First-principles data

| Compound | Symmetry | System | Functional | Result |
|---|---|---|---|---|
| KBr2Cl | Cm, No. 8 | Te on the Br site (Te_Br) (3-fold site), on 1 of 16 sublattice sites | DD-r2SCANH | theoretical energy of the lowest unoccupied state relative to the highest occupied state 2.811 eV; net spin magnetization integrated over the cell 1 μB; largest local magnetic moment (spin contribution) 0.571 μB |
| Ni-Au compound NiAu5 | - | (100)-oriented slab, approximately 13 Å in thickness, {100}-oriented in the parent tetragonal frame, zinc in place of the outermost gold | HSE06 | density of electronic states g(E) within roughly 0.2 eV on either side of the Fermi level 0.294 states/eV per atom |